Calculated properties

crystal & system & method & remark & standard free energy change ΔG° at 25 °C [kJ mol⁻¹] \\
\hline
the aqueous conversion of [TiF(H2O)5]³⁺ (octahedral, singlet) to [TiF(H2O)7]³⁺ (dodecahedral, singlet) & balanced by liquid water & r2SCAN-D4/SMD//B3LYP-D4 with no outer waters & not checked against measurements & 12.9 \\
aqueous conversion of [TiO(C2H3O2)(OH)3(H2O)]²⁻ (distorted octahedral, singlet, ligand bound by 1 carboxyl O) to [TiO(C2H3O2)(OH)3]²⁻ (square pyramidal, singlet, ligand bound by 1 carboxyl O) & balanced by liquid water; ligand, in any protonation state: acetate & ωB97M-V/SMD//B3LYP-D4 with no outer waters & not checked against measurements & -13.5 \\
aqueous conversion of [Co(C3H4N2)(H2O)5]²⁺ (octahedral, quartet, ligand bound by 1 ring N, protonated at ring N) to [Co(C3H4N2)(H2O)4]²⁺ (trigonal bipyramidal, quartet, ligand bound by 1 ring N, protonated at ring N) & balanced by liquid water; ligand, in any protonation state: pyrazole & LC-ωPBE-D3(BJ)/SMD//B3LYP-D4 with no outer waters & not checked against measurements & 20.5 \\
the aqueous conversion of [In(C2H3N3)(OH)(H2O)4]²⁺ (octahedral, singlet, ligand bound by 1 ring N, protonated at ring N) to [In(C2H3N3)(OH)(H2O)5]²⁺ (pentagonal bipyramidal, singlet, ligand bound by 1 ring N, protonated at ring N) & balanced by liquid water; ligand, in any protonation state: 1,2,4-triazole & ωB97M-V/SMD//B3LYP-D4 with 12 explicit outer waters and a learned potential's vibrations & not checked against measurements; unsure by about 10 kJ/mol & 3.0 \\
aqueous conversion of [In(C2H4NO2)(H2O)4]²⁺ (octahedral, singlet, ligand bound by 1 O on N and 1 carbonyl O, protonated at amide N) to [In(C2H4NO2)(H2O)6]²⁺ (dodecahedral, singlet, ligand bound by 1 O on N and 1 carbonyl O, protonated at amide N) & balanced by liquid water; ligand, in any protonation state: acetohydroxamate & ωB97M-V/SMD//B3LYP-D4 with no outer waters & not checked against measurements & 23.2 \\
aqueous conversion of [MoO2(C4H3O6)(OH)(H2O)]²⁻ (distorted octahedral, singlet, ligand bound by 1 alcohol O and 1 carboxyl O, protonated at alcohol O) to [MoO2(C4H3O6)(OH)]²⁻ (octahedral, singlet, ligand bound by 1 alcohol O and 2 carboxyl O, protonated at alcohol O) & balanced by liquid water; ligand, in any protonation state: L-tartrate & PBE0-D3(BJ)/SMD//B3LYP-D4 with no outer waters & not checked against measurements & -8.3 \\
aqueous conversion of [Fe(C2H7NO)(H2O)4]²⁺ (octahedral, quintet, ligand bound by 1 alcohol OH and 1 amine N, protonated at coordinated alcohol O) to [Fe(C2H7NO)(H2O)5]²⁺ (octahedral, quintet, ligand bound by 1 amine N, protonated at alcohol O) & balanced by liquid water; ligand, in any protonation state: ethanolamine & ωB97M-V/SMD//B3LYP-D4 with no outer waters & not checked against measurements & 14.6 \\
the aqueous conversion of [GeCl(H2O)2]⁺ (trigonal pyramidal, singlet) to [GeCl(H2O)4]⁺ (square pyramidal, singlet) & balanced by liquid water & LC-ωPBE-D3(BJ)/SMD//B3LYP-D4 with no outer waters & not checked against measurements & 29.0 \\
the aqueous conversion of [Sn(CH3N5)(OH)(H2O)2]⁺ (distorted seesaw, singlet, ligand bound by 1 ring N, protonated at ring N) to [Sn(CH2N5)(H2O)4]⁺ (square pyramidal, singlet, ligand bound by 1 ring N) & balanced by liquid water; ligand, in any protonation state: 5-aminotetrazolate & LC-ωPBE-D3(BJ)/SMD//B3LYP-D4 with no outer waters & not checked against measurements & 43.4 \\
aqueous conversion of [In(HO2)3(H2O)3] (octahedral, singlet, ligand bound by 3 O, protonated at O ×3) to [In(HO2)3(H2O)4] (pentagonal bipyramidal, singlet, ligand bound by 3 O, protonated at O ×3) & balanced by liquid water; ligand, in any protonation state: peroxide & ωB97M-V/SMD//B3LYP-D4 with 12 explicit outer waters and a learned potential's vibrations & not checked against measurements; unsure by about 10 kJ/mol & 9.0 \\
the aqueous conversion of [Zn(CH5N)(H2O)5]²⁺ (octahedral, singlet, ligand bound by 1 amine N) to [Zn(CH5N)(H2O)4]²⁺ (trigonal bipyramidal, singlet, ligand bound by 1 amine N) & balanced by liquid water; ligand, in any protonation state: methylamine & r2SCAN-D4/SMD//B3LYP-D4 with no outer waters & not checked against measurements & 6.2 \\
aqueous conversion of [Zr(C2H5O7P2)(OH)(H2O)4] (dodecahedral, singlet, ligand bound by 3 phosphoryl O, protonated at alcohol O and phosphoryl O) to [Zr(C2H5O7P2)(OH)(H2O)3] (pentagonal bipyramidal, singlet, ligand bound by 3 phosphoryl O, protonated at alcohol O and phosphoryl O) & balanced by liquid water; ligand, in any protonation state: 1-hydroxyethane-1,1-diphosphonate & r2SCAN-D4/SMD//B3LYP-D4 with no outer waters & not checked against measurements & -1.4 \\
the aqueous conversion of [WO2F(OH)2(H2O)]⁻ (distorted octahedral, singlet) to [WO3F]⁻ (tetrahedral, singlet) & balanced by liquid water & LC-ωPBE-D3(BJ)/SMD//B3LYP-D4 with no outer waters & not checked against measurements & 1.6 \\
the aqueous conversion of [In(C5H7NO4)(H2O)3]⁺ (distorted octahedral, singlet, ligand bound by 1 amine N and 2 carboxyl O) to [In(C5H8NO4)(OH)(H2O)3]⁺ (trigonal bipyramidal, singlet, ligand bound by 1 carboxyl O, protonated at amine N) & balanced by liquid water; ligand, in any protonation state: L-glutamate & ωB97M-V/SMD//B3LYP-D4 with no outer waters & not checked against measurements & 24.9 \\
aqueous conversion of [Sc(NO3)(H2O)5]²⁺ (pentagonal bipyramidal, singlet, ligand bound by 2 O) to [Sc(NO3)(H2O)7]²⁺ (square antiprismatic, singlet, ligand bound by 1 O) & balanced by liquid water; ligand, in any protonation state: nitrate & ωB97M-V/SMD//B3LYP-D4 with no outer waters & not checked against measurements & 29.8 \\
aqueous conversion of [Ni(C2H3O2)2(H2O)3] (distorted octahedral, triplet, ligand bound by 3 carboxyl O) to [Ni(C2H3O2)2(H2O)4] (octahedral, triplet, ligand bound by 2 carboxyl O) & balanced by liquid water; ligand, in any protonation state: acetate & ωB97M-V/SMD//B3LYP-D4 with no outer waters & not checked against measurements & 2.6 \\
aqueous conversion of [Co(C2H7O7P2)(H2O)4]⁺ (octahedral, quartet, ligand bound by 2 phosphoryl O, protonated at alcohol O and phosphoryl O ×3) to [Co(C2H7O7P2)(H2O)5]⁺ (octahedral, quartet, ligand bound by 1 phosphoryl O, protonated at alcohol O and phosphoryl O ×3) & balanced by liquid water; ligand, in any protonation state: 1-hydroxyethane-1,1-diphosphonate & LC-ωPBE-D3(BJ)/SMD//B3LYP-D4 with no outer waters & not checked against measurements & 5.5 \\
conversion of singlet distorted octahedral [TiF(OH)$_3$(H$_2$O)$_2$] to singlet trigonal bipyramidal [TiF(OH)$_3$(H$_2$O)] in aqueous solution & water in the balanced reaction taken as liquid & r2SCAN-D4/SMD//B3LYP-D4 with no outer waters & not checked against measurements & -3.2 \\
the aqueous conversion of [WO2(C2H5O2)(OH)(H2O)] (octahedral, singlet, ligand bound by 1 alcohol O and 1 alcohol OH, protonated at coordinated alcohol O) to [WO(C2H4O2)(OH)2(H2O)] (octahedral, singlet, ligand bound by 2 alcohol O) & balanced by liquid water; ligand, in any protonation state: ethylene glycol & ωB97M-V/SMD//B3LYP-D4 with 12 explicit outer waters and a learned potential's vibrations & not checked against measurements; unsure by about 10 kJ/mol & 22.0 \\
aqueous conversion of [CoF(OH)(H2O)4]⁺ (octahedral, singlet) to [CoF(OH)(H2O)4]⁺ (octahedral, quintet) & - & LC-ωPBE-D3(BJ)/SMD//B3LYP-D4 with no outer waters & not checked against measurements & -1.8 \\
the aqueous conversion of [Cu(SO4)2(H2O)4]²⁻ (octahedral, doublet, ligand bound by 2 sulfuryl O) to [Cu(SO4)2(H2O)3]²⁻ (square pyramidal, doublet, ligand bound by 2 sulfuryl O) & balanced by liquid water; ligand, in any protonation state: sulfate & r2SCAN-D4/SMD//B3LYP-D4 with no outer waters & not checked against measurements & -6.6 \\
aqueous conversion of [Zr(H2NSO3)(OH)3(H2O)3] (capped octahedral, singlet, ligand bound by 1 sulfuryl O) to [Zr(H2NSO3)(OH)3(H2O)2] (octahedral, singlet, ligand bound by 1 sulfuryl O) & balanced by liquid water; ligand, in any protonation state: sulfamate & ωB97M-V/SMD//B3LYP-D4 with no outer waters & not checked against measurements & -15.3 \\
aqueous conversion of [ReO3Cl(OH)(H2O)]⁻ (distorted octahedral, singlet) to [ReO3Cl(OH)]⁻ (trigonal bipyramidal, singlet) & water in the balanced reaction taken as liquid & LC-ωPBE-D3(BJ)/SMD//B3LYP-D4 with no outer waters & not checked against measurements & -21.8 \\
aqueous conversion of [Ga(C2H7O7P2)(H2O)4]²⁺ (octahedral, singlet, ligand bound by 2 phosphoryl O, protonated at alcohol O and phosphoryl O ×3) to [Ga(C2H7O7P2)(H2O)5]²⁺ (octahedral, singlet, ligand bound by 1 phosphoryl O, protonated at alcohol O and phosphoryl O ×3) & balanced by liquid water; ligand, in any protonation state: 1-hydroxyethane-1,1-diphosphonate & LC-ωPBE-D3(BJ)/SMD//B3LYP-D4 with no outer waters & not checked against measurements & 12.2 \\